r²SCAN predicts that As at the Cu(111)/TiN(111) coincidence interface with N-terminated TiN (interfacial solute density of one atom per 0.66 nm², 4:3 surface cells in coincidence at 30°, TiN side strained by -2.4% and -2.4%) (remark: not checked against measurements; an idealized interface, with no sites tried inside the TiN) has a fracture-surface segregation energy of a solute in Cu, from a bulk substitutional site to the Cu fracture surface, negative if bound of -1.31 eV. r²SCAN gives tantalum at the Σ9 (114)[1-10] symmetric tilt grain boundary in fcc copper (area per solute atom of 1.08 nm²) (remark: not checked against measurements) a free-surface segregation energy, ΔE<sub>seg</sub>^FS, relative to substitutional solute in bulk Cu, with the solute where cleavage leaves it (negative = segregation favored) of -0.04 eV.